{"compound": "non-crystalline In–Ga–Zn oxide with [In]:[Ga]:[Zn] = 4:1:1", "system": "Ga atom (bonded to 4 O; 3.38 Å from the defect) at interstitial H (charge -1; as H on metal; nearest metals In at 1.7 Å, In at 2.1 Å, In at 3.1 Å, Ga at 3.2 Å and Ga at 3.4 Å)", "method": "LAK on r²SCAN geometries", "remark": "such values missed their lab check; a learned potential made the glass; usually not the lowest form at this charge", "C_Q(⁷¹Ga) [MHz]": 14.9}
{"compound": "non-crystalline In–Ga–Zn oxide with [In]:[Ga]:[Zn] = 1:1:2", "system": "Ga atom (bonded to 4 O; 3.56 Å from the defect) at an O vacancy holding two H (charge +2; as one H on metal and a hydroxyl; the missing O was bonded to 1 In, 1 Ga and 2 Zn; nearest metals In at 2.0 Å, Zn at 2.2 Å, Zn at 2.4 Å, Ga at 2.6 Å and Zn at 3.5 Å)", "method": "r2SCAN", "remark": "such values missed their lab check; a learned potential made the glass; includes a lasting rearrangement of the glass", "C_Q(⁷¹Ga) [MHz]": 25.9, "EFG asymmetry parameter η": 0.32}
{"compound": "single Mo adatom at a close-packed step of W(110)", "method": "transition-state theory on RPBE with r²SCAN+rVV10's prefactor", "remark": "the same calculation in r2SCAN+rVV10 missed its lab check on barriers", "k_hop,down per path (T = 25 °C) [s⁻¹]": 2.4e-19, "k_hop,down per path (T = 100 °C) [s⁻¹]": 4.1e-13, "k_hop,down per path (T = 250 °C) [s⁻¹]": 5.2e-06, "k_hop,down per path (T = 400 °C) [s⁻¹]": 0.045}
{"compound": "Rh", "space_group": "Fm-3m", "system": "randomly placed P atoms on Rh sites, 5.8 per 100 lattice sites", "method": "PBEsol", "root-mean-square displacement of atoms from their ideal lattice positions [angstrom]": 0.11, "largest principal strain against the perfect crystal at equal volume (in any cell, uncertain by up to 2 points) [%]": 0.5}